First-principles data

Q: What does DFT-HSE06 give for V_O–2Cl complex near the interface of a-HfO2 on a-In2O3 (distance from interface 1 into the amorphous In2O3: 0.6 Å) (remark: one site in one model; a lower structure may be missing; not checked against measurements)?
A: The energy released on binding 2 free Cl atoms at constant charge +2 is 1.56 eV, the E_bind(2 Cl) referenced to free atoms, positive for binding, at EF = EV of a-In2O3 is 1.56 eV and the binding energy of 2 Cl relative to free atoms (positive = bound), with the Fermi level at midgap of amorphous In2O3 is 1.56 eV.

Task: estimate the DFT-HSE06 result for an O vacancy with added 2 Cl near the interface of amorphous Al2O3 on amorphous InGaZnO4 (0.6 Å into the amorphous Al2O3 from interface 1) (remark: one site in one model; a lower structure may be missing; not checked against measurements).
Answer: energy released on binding 2 free Cl atoms at constant charge +2 0.47 eV, E_bind(2 Cl) referenced to free atoms, positive for binding, at EF = EV of a-InGaZnO4 0.47 eV, binding energy of 2 Cl relative to free atoms (positive = bound), with the Fermi level at midgap of amorphous InGaZnO4 1.20 eV and energy required to remove 2 Cl as free atoms, with EF at the CBM of amorphous InGaZnO4 3.83 eV